Simulation summary

At the MACE-MPA-0+D3(BJ) (machine-learned potential) level, CuV2O6 (space group P-1) shows a volume of 12.3 Å³/atom.